Computed values

compound, system, method, remark, "Fermi level, counted upwards from the conduction band minimum, at which the ion takes two electrons and parts into a neutral O vacancy and a distant ion (charge +1) [eV]"
fluorine-on-oxygen substitutional defect in amorphous indium-gallium-zinc oxide (In:Ga:Zn molar ratio of 1:1:2), at the oxygen site bound to gallium at 1.80 and 1.88 Å and to zinc at 1.96 Å before defect formation, HISS, a learned potential made the glass; not checked against measurements; one site in one model, -0.02